a-InGaZnO4 obtained at a quenching rate of 270 K ps⁻¹, O atom (neighbours Ga at 1.83 Å (which has 4 O), Ga at 1.93 Å (5 O), Zn at 1.95 Å (4 O)), melt-quench model no. 4, without defects | r²SCAN ΔSCF (remark: not checked against measurements; a learned potential made the glass) | E_B(O 1s) − ⟨E_B(O 1s, defect-free film)⟩: 0.48 eV
bare RuAl(110), O atom (bonded to H and C, and to Ru of the surface) of intact adsorbed EtCOOH, coverage 1.00 per nm² | RPBE ΔSCF on r²SCAN+rVV10 geometries (remark: not checked against measurements) | core-level O 1s binding-energy shift (relative to O bonded to H and C in gaseous EtCOOH, after adding the adsorbate-free surface's work function): -2.13 eV